Computed values

monoclinic Pt2Se4Th in #9 was studied in Meep, on r2SCAN+rVV10 with the gap of HSE06, where its extinction ratio of the wire grid at 248 nm equals 36.2 dB and its wire-grid polarizer transmittance at 248 nm equals 43 %.